Computed values

With the study of adsorption in the RPA (on RPBE's orbitals and r²SCAN's structures), we obtain for the tetragonal barium peroxide(001) surface (space group I4/mmm, no. 139) (sites: 1) an adsorption energy of H2O in the RPA of -0.42 eV.